We ran DFT-PBEsol on the band of the Ge-H stretch of GeH bonded to three Si (one mode per cell) at the reacting site before the step H* + H* → H2(g) (at the two atoms of one dimer (Si-H and Ge-H)) on otherwise clean Si(001)-2×1 (2.4 nm² cell) and found that its band position (harmonic approximation) is 2009 cm-1.

We ran DFT-PBEsol on the band of the Si-O stretch of OH bonded to Si (mixed with the motion of the slab's own bonds; 2 modes per cell) at the reacting site after the step O-H* + Si(nPr)(OMe)3 → O-Si(nPr)(OMe)2* + MeOH on amorphous SiO2 slab bearing 4.1 OH per square nanometer of surface (1.5 nm² cell) (remark: such values missed their lab check in r2SCAN+rVV10; one small patch, and a learned potential made the glass; the product may have lower forms; less sure, as it couples to atoms that were held) and found that its intensity-weighted average harmonic wavenumber is 947 cm-1.